DFT results

formula	symmetry	functional	result	measured
calcium copper germanide (CaCu3Ge2)	P6/mmm, hexagonal	DFT-r2SCAN	density 6.40 g/cm³; cohesive energy 3.76 eV/atom; states at Fermi level 0.437 per eV per atom	-
chalcopyrite zinc silicon arsenide	I-42d, tetragonal	DFT-r2SCAN	density 4.71 g/cm³; energy above competing phases -106 meV/atom; cohesive energy 3.25 eV/atom	density 4.72 g/cm³ (chalcopyrite, 298 K, X-ray)
Ni5VO4(BO3)2	Pmc21, orthorhombic	r2SCAN+U	density 5.22 g/cm³; energy above competing phases 24 meV/atom; states at Fermi level 0.16 per eV per atom	-
rubidium magnesium chloride (Rb4MgCl6)	R-3c, rhombohedral	r2SCAN+rVV10	density 2.89 g/cm³; energy above competing phases 0 meV/atom; cohesive energy 3.48 eV/atom	-
silver gallium aluminum sulfide (AgGaAl4S8)	F-43m, cubic	DFT-r2SCAN	density 3.46 g/cm³; energy above competing phases 25 meV/atom; cohesive energy 4.17 eV/atom	-
marcasite-type iron diphosphide	Pnnm, orthorhombic	DFT-r2SCAN	density 5.19 g/cm³; energy above competing phases -37 meV/atom; cohesive energy 4.25 eV/atom	density 5.11 g/cm³ (loellingite, 298 K)
Ba2ZnGe2O7	P-421m, tetragonal	DFT-r2SCAN	density 5.09 g/cm³; energy above competing phases -22 meV/atom; cohesive energy 5.15 eV/atom	-
intermetallic Ta5W5Mo2	P4/mmm, tetragonal	DFT-r2SCAN	density 16.83 g/cm³; energy above competing phases -2 meV/atom; cohesive energy 7.72 eV/atom; states at Fermi level 0.46 per eV per atom	-